Calculated properties

* single-silanol-terminated (101) surface of α-cristobalite SiO2 with a hydroxyl density of 4.9 nm⁻², etch step (*O)SiF3 + H2O(g) → *OH + SiF3(OH)(g) (H2O breaking the last Si-O back bond), 1.63 nm² cell: r2SCAN+rVV10 HOMO level of the slab before the etch step (E_vac = 0) -8.28 eV, E_LUMO (slab, before reaction, vs. vacuum) -1.60 eV, change in outward dipole moment per cell from the initial surface to the transition state -0.33 e Å